r²SCAN gives RbLuS2 (rubidium lutetium sulfide) [P6_3/mmc, No. 194] (lattice parameters set to RbScS2 values) (remark: without LO-TO splitting) a highest-frequency Γ mode without LO–TO splitting of 316 1/cm.

PBEsol predicts that W4Mo [C2/m] has a mean density of states in a window of roughly ±0.2 eV centred on E_F of 0.485 states/eV per atom, a direction-averaged Drude plasma frequency of 7.757 eV and a bulk resistivity × MFP, directional mean of 7.670 10⁻¹⁶ Ω m².

BEEF-vdW gives LaRuGe3 (lanthanum ruthenium germanide) [I4mm, No. 107] an average volume per atom of 20.5 Å³/atom.

PBEsol predicts that CaScS2 (calcium scandium sulfide) [R-3m, No. 166] has an elastic stiffness coefficient c13 of 55.96 GPa, an elastic stiffness coefficient c33 of 141.3 GPa, an elastic stiffness coefficient c44 of 72.91 GPa, a direction-averaged Drude plasma frequency of 4.490 eV, a Drude ħω_p (ab-plane component) of 4.816 eV and a c-axis Drude plasma frequency of 3.755 eV.